{"formula": "K2HfZrO6", "sg": "Cm, #8", "xc": "r2SCAN+rVV10", "remark": "doubtful: it includes the strain energy of another functional's geometry", "ΔHf [eV/atom]": -2.86}